rock-salt zinc oxide [Fm-3m]
functional: DFT (PBEsol)
remark: doubtful: it includes the strain energy of another functional's geometry
energy relative to the P42/mnm phase: 81.08 meV per atom